Computed values

Within r²SCAN, tantalum diffusion by exchange with a vacancy in Mo3Si (space group Pm-3n) (substitutional on the Mo site, paired with V_Mo) (remark: not checked against measurements) is found to have a binding energy of the solute–vacancy pair (positive values mean binding) of 0.14 eV. Within HSE06 (relaxed in HSE06) + transition-state theory with r2SCAN prefactors, H at an interstitial site in amorphous In-Ga-Sn oxide (In:Ga:Sn = 4:1:1 at. ratio) (model 2 (155 atoms/cell)) (remark: a learned potential made the glass; the activation energy is too high, to judge by measurements on In-Ga-Zn oxides) is found to have a log10 D (cm²/s) at 100 °C, q = +1 of -17.4, a log10 D (cm²/s) at 200 °C, q = +1 of -14.1, a log10 D (cm²/s) at 300 °C, q = +1 of -12.0 and a log10 D (cm²/s) at 400 °C, q = +1 of -10.5.